Simulation summary

When RbNaMg2Bi2 in P4mm is calculated with PBEsol+D3(BJ) (remark: doubtful: the gap is so narrow that the bands may be inverted), the mean electron mass is 0.04 electron masses.